First-principles data

## 4H-SiC, Ag on the Si site, polytype 4H, Si h-site, defect charge -1, spin 2S = 2
r²SCAN results
remark: rough, as its electronic state depends on the k-points; the force constants are rough; sensitive to a small gap between the defect's levels
on-site force constant of Ag along the softest direction: 10.4 eV/Å²
on-site force constant of Ag along the intermediate principal axis: 11.1 eV/Å²
maximum principal value of the onsite force-constant tensor Φii of the silver atom: 13.4 eV/Å²